Calculated properties

- dissociative electron ionisation of isolated Co(CO)2(NO)(N2) (products: Co(CO)(NO)(N2), CO⁺, 2 e⁻): B2GP-PLYP-D3(BJ)//ωB97X-D3(BJ) (remark: not checked against measurements) thermochemical threshold energy at 0 K 15.49 eV
- α-alumina, O vacancy paired with a C-on-Al substitution (V(O)–C(Al)), charge +1, C1 symmetry, local vibrational mode: the highest of 2, mainly a stretch of O-C: r²SCAN (remark: its lab check passed, but had no case like this) isotope shift of the harmonic wavenumber (¹³C in place of ¹²C at the defect's C) -26.8 cm-1, isotope shift of the harmonic wavenumber (¹⁸O in place of ¹⁶O at an O 1.33 Å from the defect's C) -19.7 cm-1
- clean Si(001)-2×1 with one Ga atom at the nearest top-layer site of the same type, not bonded to the site, reaction SiH4(g) → SiH3* + H* (dissociative adsorption) at the two atoms of one dimer (bare Si and bare Si), 2.36 nm² surface cell: transition-state theory on RPBE//r2SCAN+rVV10 (remark: r2SCAN+rVV10 missed its lab check on barriers) log10 of the rate of crossing the barrier in s⁻¹ (from the gas at 1 Torr, per free site, 400 °C) -0.3, log10 of the rate of crossing the barrier in s⁻¹ (from the gas at 1 Torr, per free site, 600 °C) 0.5, log10 of the rate of crossing the barrier in s⁻¹ (from the gas at 1 Torr, per free site, 800 °C) 1.0, log10 of the rate of crossing the barrier in s⁻¹ (from the gas at 1 Torr, per free site, 1000 °C) 1.4
- anatase TiO2(001) hydroxylated to 4.7 terminal OH per nm², etch step *Ti + *OH + HF(g) + HF(g) → *Ti-F + HF(g) + H2O(g) (HF turning OH into H2O, with a second HF as the proton's relay), 1.28 nm² surface cell: r2SCAN+rVV10 zero-point correction to the activation barrier (from the adsorbed state) -0.05 eV, zero-point correction to the transition-state energy (relative to the separated reactants) 0.09 eV, zero-point correction to the co-adsorption energy of both molecules before reaction 0.14 eV
- reaction Ru(cod)(CO)3(g) + 8 (CH3)2NNH2(g) → Ru(s) + 8 CH3NCH2(g) + 8 HCN(g) + 3 CO(g) + 14 H2(g), cod: 1,5-cyclooctadiene: ωB97M(2) with measured sublimation enthalpies (remark: the same calculation in ωB97M-V missed its lab check) reaction enthalpy at 298 K 12.54 eV
- wurtzite aluminum nitride (space group P6_3mc, No. 186), interstitial W (W(i)): HSE06 (remark: a lower state may be missing; this method missed its lab check on levels) zero phonon line (hole capture at charge +1) 2.96 eV, relaxation energy (hole capture at charge +1) 0.62 eV, mean phonon energy (hole capture at charge +1) 87 meV, lower bound on the Huang Rhys factor (hole capture at charge +1) 7.1, classical barrier to nonradiative capture (hole capture at charge +1) 2.22 eV, emission peak if radiative (hole capture at charge +1) 2.34 eV
- gaseous Sn(OH)3, name: trihydroxotin: ωB97M-V without VV10//ωB97X-D3(BJ) (remark: not checked against measurements) mean static electronic polarizability 8.16 Å³
- cubic scandium oxide (space group Ia-3, No. 206), Sn-on-Sc substitution (Sn(Sc)), Wyckoff 8a site with 6 O neighbours, mean distance 2.12 Å, under the most favourable growth conditions, Δμ_Sn = 0 eV and Δμ_Sc = -5.45 eV relative to the elemental phases: r2SCAN with HSE06 band edges (remark: not checked against measurements) formation energy with Fermi level at valence band top (charge +1) -3.02 eV, formation energy with Fermi level at valence band top (charge 0) 1.72 eV, formation energy with Fermi level at valence band top (charge -1) 5.66 eV, formation energy with Fermi level in mid gap -0.17 eV
- electron-impact ion-pair formation from gas-phase LuOF giving LuF⁺ and O⁻: B2GP-PLYP-D3(BJ)//ωB97X-D3(BJ) (remark: not checked against measurements) thermochemical threshold energy at 0 K 10.77 eV
- gaseous Mo(iPrCp)H⁺, quartet, cation of: hydrido(isopropylcyclopentadienyl)molybdenum: B2GP-PLYP-D3(BJ)//ωB97X-D3(BJ) (remark: a ground state's spin is unsure) electronic energy of the doublet relative to the quartet 0.04 eV
- h-BN-like AlN with 33.3% Nd substitution on the cation sublattice, layers constrained to be planar, fully relaxed, single Al32Nd16N48 SQS: HSE06 on r2SCAN+rVV10 geometries (remark: not checked against measurements) energy relative to the wurtzite phase 273.9 meV per formula unit
- amorphous Ga2O3, O atom (bonded to 3 Ga; 2.76 Å from the defect) at an O vacancy holding two H (charge +2; as one H on metal and a hydroxyl; the missing O was bonded to 4 Ga; nearest metals Ga at 1.8 Å, Ga at 2.1 Å, Ga at 2.2 Å, Ga at 2.4 Å and Ga at 3.3 Å): HSE06 on r2SCAN geometries (remark: such values missed their lab check; a learned potential made the glass) quadrupole coupling C_Q of ¹⁷O 6.94 MHz
- SiGe (F-43m) with N replacing 3.12% of the Si atoms (7.3×10²⁰ cm⁻³), long-range-ordered alloy, regularly spaced neutral dopants, constrained to the pristine r2SCAN cell, no SO coupling: LAK on r2SCAN geometries (remark: not checked against measurements) energy of the conduction valley at L relative to the band edge (undoped host) 0.451 eV
- amorphous InGaZnO4, In atom (with a share of the trapped electrons; neighbours O at 2.10, 2.14, 2.17 and 2.38 Å; nearest metal In at 2.80 Å; 2.7 Å from the defect) at interstitial H (charge -1; as a hydroxyl; nearest metals Zn at 2.2 Å, Ga at 2.4 Å, Ga at 2.6 Å, In at 2.7 Å and Ga at 3.1 Å): r2SCAN ΔSCF (remark: not checked against measurements; a learned potential made the glass; the structure isn't a minimum in HSE06; metals trap two of the electrons, and in HSE06 such forms are almost never as stable as charge +1; includes a lasting rearrangement of the glass; without the cell's charged background, about 0.2 eV higher per unit of positive charge) core-level In 3d binding-energy shift (relative to its element's mean in the defect-free film) -0.40 eV
- monolayer α-In2Se3 (tetrahedral side down) atop monolayer α-In2Se3 (tetrahedral side up) in the AcBbA BcCaB arrangement, -2% in-plane biaxial strain, sites labeled bottom to top, uppercase for anions and lowercase for cations: LDA (remark: not checked against measurements; a layer's own planes slip at some shifts, so it may keep its form only by symmetry) calculated band gap 0.48 eV
- the gas-phase reaction In(guan) → In + guan, guan: N,N'-diisopropyl-2-dimethylamidoguanidinato: a collision-limit estimate on ωB97M-V//PBE0-D3(BJ) (remark: not checked against measurements; unsure, as CCSD(T) disagrees; spin-orbit coupling is treated only roughly) log10 of an upper bound on the high-pressure rate constant in s⁻¹ (200 °C) -17.9, log10 of an upper bound on the high-pressure rate constant in s⁻¹ (300 °C) -11.8, log10 of an upper bound on the high-pressure rate constant in s⁻¹ (400 °C) -7.6
- aqueous species WO2(C2H3O2)(OH)3²⁻, octahedral, singlet, ligand bound by 1 carboxyl O; ligand, in any protonation state: acetate: ωB97M-V/SMD//B3LYP-D4 with 12 explicit outer waters total intrinsic atomic orbital charge on the outer waters -0.58 e
- interstitial C at the asymmetric 40.5° grain boundary (5 -14 3)/(-5 -13 6) (Σ23) in bcc Mo, site ranked 52 of 82 from the most stable by a learned potential, 0.66 solute atoms per nm²: r²SCAN (remark: not checked against measurements) segregation energy from its most stable site in bulk Mo (negative if bound) -0.94 eV
- zinc-blende InP (space group F-43m), Sn on P's site: r2SCAN+rVV10 with HSE06 band edges + a polaron self-interaction correction (remark: may be too deep; a charge may not be stable; this method missed its lab check) transition level above valence band (0/-1) 0.67 eV, transition level below conduction band (0/-1) 0.74 eV
- amorphous indium gallium oxide (2:1 In:Ga) with one O replaced by F, fourfold oxygen site, In–O bonds of 2.12, 2.15, 2.24 and 2.26 Å before substitution, εF at the CBM, ½F2 and ½O2 as references: r²SCAN (remark: a learned potential made the glass; not checked against measurements; one site in one model; in a larger cell the conduction band may take its electrons) formation energy (charge -1) 1.28 eV
- gaseous PH2Et, name: ethylphosphine: ωB97M-V//ωB97X-D3(BJ) (remark: not checked against measurements) adiabatic ionization energy 8.82 eV
- gaseous WCl3Br⁻, quartet, anion of: bromotrichlorotungsten: ωB97X-D3(BJ) Hirshfeld charge on the W atom 0.24 e, Hirshfeld charge on each Cl atom -0.31 e, Hirshfeld charge on the Br atom -0.32 e, Hirshfeld spin population on the W atom 2.44, Hirshfeld spin population on each Cl atom 0.14, Hirshfeld spin population on the Br atom 0.14
- Si3N4 on (111) silicon, N atom (bonded to 1 H at 1.02 Å and 2 Si at 1.70 to 1.73 Å; 0.9 Å into the amorphous Si3N4 from the interface) in a stack: HSE06 ΔSCF (remark: atoms' shifts narrowly missed their lab check; one small model of the interface) core-level N 1s binding-energy shift (relative to the mean line inside the amorphous Si3N4) -0.44 eV
- half-Heusler MgNiSb (space group F-43m, No. 216): RPBE + Boltzmann transport (remark: the same calculation in r2SCAN missed its lab check) electron mean free path at 295 K, as ρλ over the phonon-limited resistivity 11.0 nm, current-weighted electron mean free path at 295 K 11.7 nm